DFT results

[MACE-MPA-0 (machine-learned potential)] Cu2SnS3 [Imm2], +2% biaxial strain in the (001) plane: wavenumber of the lowest-lying optical phonon at the Brillouin zone centre (negative if imaginary) = 69.10 cm⁻¹
[PET-MAD-S 1.6 (machine-learned potential)] RbAlSi [P-6m2], on the lattice of CsAlSi: wavenumber of the lowest-lying optical phonon at the Brillouin zone centre (negative if imaginary) = 68.82 cm⁻¹